DFT results

Formula	Theory	Remark	Rate per path of hopping along the step's foot (25 °C) [s⁻¹]	Rate per path of hopping along the step's foot (100 °C) [s⁻¹]	Rate per path of hopping along the step's foot (250 °C) [s⁻¹]	Rate per path of hopping along the step's foot (400 °C) [s⁻¹]
Rh self-adatom at a close-packed step on Rh(100)	transition-state theory on RPBE with PBEsol's prefactor	the same calculation in r2SCAN+rVV10 missed its lab check on barriers	11	2300	1.1e+06	3.3e+07
a single Rh adatom at an A step (with a square microfacet) of Cu(111)	transition-state theory on RPBE with r2SCAN+rVV10's prefactor	the same calculation in r2SCAN+rVV10 missed its lab check on barriers; the adatom is metastable, as it's lower once it enters or rearranges the surface	49000	1.8e+06	1.2e+08	1.2e+09
single Ru adatom at the triangular-microfacet B-type step edge of Ru(0001), Sn-substituted at every third edge site	transition-state theory on RPBE with PBEsol's prefactor	the same calculation in r2SCAN+rVV10 missed its lab check on barriers; functionals disagree on its spin; the added element's arrangement is assumed	2.9e-05	0.078	620	90000
one adsorbed Mo atom at a step along the close-packed direction of Mo(110) with an alternating Mo–Cu edge	transition-state theory on r2SCAN+rVV10	this method missed its lab check on barriers; the adatom is metastable, as it's lower once it enters or rearranges the surface; the slab's magnetism may be an artefact; the added element's arrangement is assumed	7.2	1500	680000	2e+07
one adsorbed Ir atom at a B-type step (triangular microfacet) of Ir(111) with an alternating Ir–Si step edge	transition-state theory on r2SCAN+rVV10	this method missed its lab check on barriers; the adatom is metastable, as it's lower once it enters or rearranges the surface; the added element's arrangement is assumed	5.3e-12	3.2e-07	0.088	92